Calculated properties

When B$_{2}$H$_{6}$ on the siloxane-terminated α-quartz SiO$_{2}$(0001) surface (adsorbed as the whole molecule, 0.70 per square nanometre) is calculated with r2SCAN+rVV10 (remark: not checked against measurements), the E$_{slab}$+ads − E$_{slab}$ − E$_{ads}$,free is -0.25 eV.